{"formula": "orthorhombic HfO₂ (hafnium oxide)", "sg": "Pca2₁", "case": "Ti(Hf)-Oᵢ, charge +1, spin 1/2, about C1 symmetry, nucleus: O with 1 Ti at 2.04 Å and 2 Hf at 2.04 to 2.17 Å, 2.43 Å from the atom with the most spin", "xc": "hybrid DFT (HSE06)", "remark": "this charge is never the stable one; the electron may be partly the host's own; the sign means little, as η is near 1", "quadrupole coupling eQVzz/h of ¹⁷O [MHz]": -1.79, "field-gradient asymmetry η": 0.90}